Computed values

Formula, Space group, Functional, Formation enthalpy [eV/atom]
TlScZr2S6, P63/mcm, r²SCAN+rVV10, -1.71